Simulation summary

crystal	space group	theory	remark	formation energy per atom [eV/atom]
AgGa2AsTe2	I-4m2	DFT (LDA)	doubtful: it includes the strain energy of another functional's geometry	-0.2
ordered CoNiAs$_{0.5}$P$_{0.5}$	Imma, no. 74	hybrid DFT (HSE06)	-	-0.2